{"formula": "K5 P2 Rb1", "sg": "P3m1", "xc": "GGA-PBEsol", "calculated minimum direct energy gap [eV]": 0.328}
{"formula": "C3 Si2", "sg": "I-4m2", "case": "10 GPa", "xc": "HSE", "calculated minimum direct energy gap [eV]": 2.543}
{"formula": "Al3 N2 P1", "sg": "I-4m2", "xc": "PET-OMAD-S (machine-learned potential)", "min. optical phonon freq. at Γ (imag. as negative) [cm-1]": 179.0}
{"formula": "Ga1 Nb2", "sg": "I4/mmm", "xc": "MS-PBEl", "formation energy per atom [eV atom⁻¹]": -0.24}
{"formula": "C2 Na1 S2", "sg": "C2/m", "xc": "GGA-PBEsol", "remark": "without LO-TO splitting", "highest phonon wavenumber at q = 0 (without LO–TO splitting) [cm-1]": 1468}
{"formula": "Ag1 O2 Pd1", "sg": "Pmmm", "case": "under biaxial strain of +2% in the (001) plane", "xc": "r²SCAN", "electronic DOS in a window of about ±0.2 eV centered on the Fermi energy [states/eV per atom]": 0.374, "⟨vF⟩ [10⁵ m/s]": 3.501, "strain energy Es [meV/atom]": 5.258, "mean in-plane normal stress in the tension-positive convention [GPa]": 3.118}
{"formula": "Bi1 Cu1 Sr1", "sg": "I41md", "xc": "PET-OMat-S (machine-learned potential)", "VRH shear modulus G [GPa]": 20.72, "Young's modulus (Voigt–Reuss–Hill average) [GPa]": 52.82, "elastic stiffness constant C11 [GPa]": 65.90, "elastic stiffness constant C12 [GPa]": 20.00, "elastic stiffness constant C13 [GPa]": 24.44, "elastic stiffness constant C33 [GPa]": 85.53}
{"formula": "Cd2 Rb2 S1 Se2", "sg": "C2/m", "xc": "PET-OMAD-S (machine-learned potential)", "incompressibility [GPa]": 21}
{"formula": "Al1 Hf4 O2 Zn1", "sg": "P-6m2", "xc": "HSE", "electronic DOS in a window of about ±0.2 eV centered on the Fermi energy [states/eV per atom]": 0.574}
{"formula": "Mg3 S1 Te3 Zn1", "sg": "R3m", "xc": "PET-OMat-S (machine-learned potential)", "volume [Å^3/atom]": 30.2}
{"formula": "C1 La1 Rh2 Si2", "sg": "I4/mmm", "case": "cell parameters taken from LaRh2Si2N", "xc": "DFT-LDA", "electronic DOS in a window of about ±0.2 eV centered on the Fermi energy [states/eV per atom]": 0.426}
{"formula": "P1 Sb1 Si1 Zn1", "sg": "Cc", "case": "under biaxial strain of +0.75% in the (001) plane", "xc": "GGA-PBEsol", "strain energy Es [meV/atom]": 0.827, "mean in-plane normal stress in the tension-positive convention [GPa]": 0.779}
{"formula": "chalcopyrite AgAlS2", "xc": "HSE", "calculated minimum direct energy gap [eV]": 3.164, "lab value": "band gap = 3.13 eV (chalcopyrite)"}
{"formula": "Mn1 Pt4 Ta2 V1", "sg": "Cmmm", "xc": "r²SCAN", "net spin moment [μ_B/atom]": 0.49}
{"formula": "Pt1 Ta4", "sg": "Fmmm", "xc": "PET-OMAD-S (machine-learned potential)", "incompressibility [GPa]": 204}
{"formula": "In2Ga2PSb3", "sg": "P3m1", "xc": "PET-MAD-S 1.6 (machine-learned potential)", "incompressibility [GPa]": 48}
{"formula": "Nb1 O12 Rb4 Ta3", "sg": "Im-3m", "xc": "HISS", "calculated band-gap energy [eV]": 3.93}
{"formula": "Br1 Cs1 F2", "sg": "R-3m", "xc": "evGW0@r²SCAN", "calculated minimum direct energy gap [eV]": 7.581}
{"formula": "Pb1 Se4 Sr3", "sg": "P4/mmm", "case": "under biaxial strain of +0.5% in the (001) plane", "xc": "r²SCAN", "volume [Å^3/atom]": 30.8}
{"formula": "Ca4 Cd1 Se6 Sr1", "sg": "C2/m", "xc": "GGA-PBEsol", "volume [Å^3/atom]": 25.6}
{"formula": "S1 Se2 Sn4 Te1", "sg": "Cmmm", "case": "cell parameters taken from Pb4Se2STe", "xc": "B3LYP", "calculated minimum direct energy gap [eV]": 0.769}
{"formula": "Cu2 Hg1 Pb1 Te4", "sg": "I-42m", "xc": "GGA-PBEsol", "electronic DOS in a window of about ±0.2 eV centered on the Fermi energy [states/eV per atom]": 0.296}
{"formula": "In2 Ni1 Zr6", "sg": "P-62m", "xc": "HSE", "volume [Å^3/atom]": 21.6}
{"formula": "As1 Sb3 Sc4", "sg": "Pm-3m", "xc": "GGA-PBEsol", "incompressibility [GPa]": 75}